Calculated properties

We ran r²SCAN+rVV10 on monoclinic ZrO2, space group P21/c, with Al on 3.12% and Ta on 3.12% of cation sites (fully relaxed Zr30AlTaO64 supercell, one special quasi-random structure) (remark: not checked against measurements) and found that its calculated band gap (counting any defect levels) is 4.01 eV.